Calculated properties

LaPtAuSn2 (P4/nmm)
functional: DFT-r2SCAN
5d orbital population per La atom (occupied states): 2.1
occupied La 5d band center relative to the Fermi level: -2.36 eV
4f orbital population per La atom (occupied states): 0.2
occupied La 4f band center relative to the Fermi level: -1.65 eV
5d orbital population per Pt atom (occupied states): 9.0
occupied Pt 5d band center relative to the Fermi level: -3.83 eV

Zr2Ti (Pnma, No. 62)
functional: DFT-r2SCAN
4d orbital population per Zr atom (occupied states): 3.1
occupied Zr 4d band center relative to the Fermi level: -1.63 eV
3d orbital population per Ti atom (occupied states): 2.9
occupied Ti 3d band center relative to the Fermi level: -1.27 eV

LaSc3Te6 (P21/m)
functional: r2SCAN+rVV10
5d orbital population per La atom (occupied states): 2.0
4f orbital population per La atom (occupied states): 0.2
mean energy of the filled lanthanum 4f states measured from the valence band edge: -1.94 eV
3d orbital population per Sc atom (occupied states): 1.7
mean energy of the filled scandium 3d states measured from the valence band edge: -2.55 eV
5s orbital population per Te atom (occupied states): 1.7

C17H16O3 (P21, No. 4)
functional: r2SCAN+rVV10
2p orbital population per C atom (occupied states): 2.8
mean energy of the filled carbon 2p states measured from the valence band edge: -4.80 eV
1s orbital population per H atom (occupied states): 0.7
mean energy of the filled hydrogen 1s states measured from the valence band edge: -5.48 eV
2p orbital population per O atom (occupied states): 4.3
mean energy of the filled oxygen 2p states measured from the valence band edge: -3.81 eV

C15H15BrN2O3 (P-1)
functional: r2SCAN+rVV10
2p orbital population per C atom (occupied states): 2.7
mean energy of the filled carbon 2p states measured from the valence band edge: -4.96 eV
1s orbital population per H atom (occupied states): 0.7
mean energy of the filled hydrogen 1s states measured from the valence band edge: -5.19 eV
2p orbital population per O atom (occupied states): 4.6
mean energy of the filled oxygen 2p states measured from the valence band edge: -3.10 eV

Sb2SeS2 (C2/m, No. 12)
functional: r2SCAN+rVV10
5s orbital population per Sb atom (occupied states): 1.9
mean energy of the filled antimony 5s states measured from the valence band edge: -8.47 eV
5p orbital population per Sb atom (occupied states): 2.5
4p orbital population per Se atom (occupied states): 4.5
mean energy of the filled selenium 4p states measured from the valence band edge: -2.66 eV
3p orbital population per S atom (occupied states): 4.5

Ba4ZnIn3 (P4/mmm)
functional: DFT-r2SCAN
5p orbital population per In atom (occupied states): 2.6
occupied In 5p band center relative to the Fermi level: -0.98 eV

PdBiSb (Pmn21, No. 31)
functional: r2SCAN+rVV10
4d orbital population per Pd atom (occupied states): 9.2
occupied Pd 4d band center relative to the Fermi level: -3.79 eV
6s orbital population per Bi atom (occupied states): 1.8
occupied Bi 6s band center relative to the Fermi level: -11.08 eV
6p orbital population per Bi atom (occupied states): 3.1
occupied Bi 6p band center relative to the Fermi level: -2.99 eV